## AlGa5Ag4 (P2/m)
r2SCAN results
ε″ (interband, 0.5 eV): 126
ε″ (interband, 0.75 eV): 65
ε″ (interband, 1 eV): 44
ε″ (interband, 1.25 eV): 42
ε″ (interband, 1.5 eV): 27
ε″ (interband, 2 eV): 21

## Zn2Au4MgCa (R-3m)
r2SCAN results
ε″ (interband, 0.5 eV): 95
ε″ (interband, 0.75 eV): 45
ε″ (interband, 1 eV): 38
ε″ (interband, 1.25 eV): 29
ε″ (interband, 1.5 eV): 18
ε″ (interband, 2 eV): 9.1